Simulation summary

* Li$_2$W$_2$O$_7$ (lithium ditungstate) (P-1, No. 2): HSE06, on the structure from r²SCAN, of the electrons alone, at long wavelengths birefringence in HSE06 0.188, refractive index in HSE06 1.828